First-principles data

formula  symmetry  case  method  remark  diffusion barrier in the (010) plane without zero-point correction [eV]  zero-point-corrected activation energy for migration in the (010) plane [eV]
orthorhombic zirconium disilicide  Cmcm, #63  H_i diffusion  DFT-r2SCAN  not checked against measurements  0.34  0.30